La2AgSi in P2_1/m, monoclinic, neutral La_{Ag}, 32-atom simulation cell, with respect to the elemental phases by LDA (remark: doubtful: it includes the strain energy of another functional's geometry) → formation enthalpy 0.48 eV
Nb3Mo5CN7 in Pm, monoclinic by r2SCAN → length of lattice vector a 4.993 Å, cell parameter along the b axis 2.891 Å, c-axis length 11.47 Å
MgZnGa in C2/m, monoclinic, (1 1 0) slab, film 11.1 angstroms in thickness by r2SCAN+SOC → electron work function 4.44 eV
Zr5BN4 in I4/m, tetragonal, neutral V_{N}, 30-atom simulation cell, with respect to the elemental phases by r2SCAN → formation enthalpy 3.56 eV
WReSe4, nanosheet by r2SCAN → electron work function 4.35 eV
Zr3GeO8 in I-42m, Mg substituting for Zr (8-fold site), 1 in 6 by PBEsol+U → net spin magnetization integrated over the cell 2 Bohr magnetons, highest spin magnetic moment among all atomic sites 0.176 Bohr magnetons
beta-LiFePO4, Cu_{Fe}, site fraction 1/4 by HISS → calculated occupied-unoccupied gap 2.747 eV, net spin magnetization integrated over the cell 13 Bohr magnetons, highest spin magnetic moment among all atomic sites 3.596 Bohr magnetons
Ba2CuF6 in Cmce, orthorhombic, neutral V_{F} (12-fold site), 36 atoms per supercell by r2SCAN+D3(BJ)-ATM → calculated largest spacing between adjacent energy levels near the Fermi level 2.425 eV, calculated occupied-unoccupied gap 0.000 eV
NiAu5 in C2/m, monoclinic by PET-OMat-S (machine-learned potential) → formation enthalpy 0.03 eV/atom
Sc2InSi2 in P4/mbm, tetragonal by PBEsol → elastic-constant Debye temperature T_D 457.1 K
RuCo2CuAl4 in I4/mmm, (100) surface, 7.9 Å film by HSE03 → mean density of states in a window of roughly ±0.2 eV centred on E_F 0.306 states/eV per atom, spin polarisation of the electronic states near the Fermi level -11.55 %, highest spin magnetic moment among all atomic sites 1.642 Bohr magnetons
AuSn2Sb in R3m, rhombohedral, (11-20) slab, film 6.2 angstroms in thickness by PBEsol → surface energy 0.51 J/m^2
ordered Sn0.8Ge0.2Se2 in C2/m, monoclinic by HSE03 → calculated band gap 0.86 eV
V2Al3 in Cmcm, orthorhombic by r2SCAN → formation enthalpy -0.16 eV/atom
NaAlSe2 in C2/c, monoclinic, (0 1 0) slab, film 13.2 angstroms in thickness by PBEsol → E_vac − E_CBM 3.24 eV
In2AuCoSb2 in R-3m, rhombohedral by PET-OMat-S (machine-learned potential) → mean atomic volume 22.9 A^3/atom
Sc4NiCu2Ga in R-3m, (11-20) surface, 9.1 Å film by r2SCAN+rVV10 → calculated band gap 0.00 eV
CaMg2S3 in P-3m1, trigonal, (10-10) slab, film 9.8 angstroms in thickness by revTPSS (remark: doubtful: it includes the strain energy of another functional's geometry) → surface energy 1.38 J/m^2
TiCoIr in Imma, orthorhombic by r2SCAN → mean atomic volume 13.8 A^3/atom
BaLaCuS3 in Cmcm by r2SCAN → length of lattice vector a 4.147 Å, cell parameter along the b axis 13.50 Å, c-axis length 10.81 Å, calculated density 4.786 g/cm3, mean nearest-neighbor separation 2.580 Å, mean Ba–neighbor distance (6 nearest neighbors) 3.212 Å
Ca4InSb in P4/mmm, tetragonal, Sn_{Sb}, site fraction 1/4 by r2SCAN+D3(BJ)-ATM → substitution energy E_sub 1.15 eV
SrPd2GaSi in P4/nmm by PET-MAD-S 1.6 (machine-learned potential) → mean atomic volume 19.2 A^3/atom
ordered MoS0.25Se1.25Te0.5 in P3m1, trigonal, neutral V_{Mo} (site 4 of 4), 36-atom simulation cell, with respect to the elemental phases by SCAN+rVV10 (remark: doubtful: it includes the strain energy of another functional's geometry) → formation enthalpy 3.99 eV
Co5Ga6 in C2/m, monoclinic by LDA → mean density of states in a window of roughly ±0.4 eV centred on E_F 0.539 states/eV per atom
Pt6NiZn2 in Fmmm, orthorhombic by PBEsol → mean density of states in a window of roughly ±0.4 eV centred on E_F 0.873 states/eV per atom
TaRuFeAl in F-43m, cubic, Os_{Fe}, site fraction 1/8 by DD-r2SCANH → calculated largest spacing between adjacent energy levels near the Fermi level 0.639 eV, calculated occupied-unoccupied gap 0.639 eV
Nb4Co3Ir in Pm, monoclinic by r2SCAN → mean density of states in a window of roughly ±0.4 eV centred on E_F 0.734 states/eV per atom
Hf3Ru2Pd in P4/mmm, tetragonal, (1 1 0) slab, film 9.0 angstroms in thickness by HSE06 → calculated band gap 0.00 eV
HfNbTi2O8 in Pmm2 by v2-sregTM → mean density of states in a window of roughly ±0.4 eV centred on E_F 0.451 states/eV per atom
ordered Hf0.75Zr0.25Ru in Pmmm, orthorhombic, neutral V_{Hf} (site 1 of 2), 32-atom simulation cell, with respect to the elemental phases by PBEsol → formation enthalpy 4.22 eV
Ta2Se, neutral V_{Ta} (14-fold site) in a sheet, selenium-rich, 54 atoms/cell by HSE06 (remark: doubtful: it includes the strain energy of another functional's geometry) → formation enthalpy 2.32 eV
CaMgAg4 in F-43m, Au substituting for Mg, 1 in 4 by MS-B86bl → substitution energy E_sub 0.01 eV